DFT results

crystal & space group & case & method & result \\
\hline
ZrSi$_3$C$_4$ & Amm2 & - & GFN1-xTB (tight binding) & frequency of the lowest Γ-point optical mode (negative values denote imaginary frequencies) 115.4 cm⁻¹ \\
monoclinic Ca₆SeSTe₄ & C2/m, #12 & cell parameters taken from Sr₆SeSTe₄ & DFT-PBEsol & frequency of the lowest Γ-point optical mode (negative values denote imaginary frequencies) 52.94 cm⁻¹; average electronic part of the relative permittivity 6.107; directionally averaged long-wavelength refractive index 2.471 \\
La$_6$Cu$_3$Ni & Amm2 & - & PET-OMAD-S (machine-learned potential) & frequency of the lowest Γ-point optical mode (negative values denote imaginary frequencies) -37.69 cm⁻¹ \\
Sc3Cu2Al & P4/mmm & - & DFT-PBEsol & frequency of the lowest Γ-point optical mode (negative values denote imaginary frequencies) 99.21 cm⁻¹ \\